Within DFT (PBEsol), the band of the Si-N stretch of NH2 bonded to Si (mixed with the motion of the slab's own bonds; 4 modes per cell) at the reacting site before the step Ru(chd)(CO)3 → Ru(chd)(CO)2* + CO (chd = 1,3-cyclohexadiene) on β-Si3N4(0001) surface terminated with 6.0 NH2 and 6.0 NH per nm² (in-plane cell area of 1.5 nm²) is found to have a mean length of the stretching bonds of 1.732 Å.
The band of the Zr-O stretch of OH bonded to In and Zr (one mode per cell) at the reacting site before the step O-ZrCl3* + H2O → O-ZrCl2(OH)* + HCl (earlier: ZrCl4 binds at O-H and loses Cl as HCl) on amorphous InGaZnO4 with 6.9 OH per nm² (1.2 nm² cell) was studied in rev-vdW-DF2 (remark: one small patch, and a learned potential made the glass; other bonds also changed, which the equation doesn't show), where its mean length of the stretching bonds equals 2.018 Å.
The band of the C-H stretch of CH3 bonded to three Mo (the 2nd highest in wavenumber of 3 such; one mode per cell) at the reacting site after the step InMe3 → InMe2* + Me* on bare (110)-oriented Mo (in-plane cell area of 1.1 nm²) was studied in rev-vdW-DF2 (remark: the product may have lower forms), where its mean length of the stretching bonds equals 1.130 Å.
The band of the O-H stretch of hydrogen-bonded OH bonded to Si and Zr (one mode per cell) at the reacting site after the step O-SiMe3* + ZrCl4 → O-ZrCl3* + SiMe3Cl (earlier: SiMe3(NMe2) binds at O-H and loses NMe2 as HNMe2) on Q³ α-cristobalite SiO2(101) surface (4.9 SiOH nm⁻²) (in-plane cell area of 1.6 nm²) was studied in r²SCAN+rVV10 (remark: the product may have lower forms), where its mean length of the stretching bonds equals 0.976 Å, its Cartesian force constant between the bond's two atoms (along the bond) equals 43.6 eV/Å² and its hydrogen-bond length from H to O equals 2.18 Å.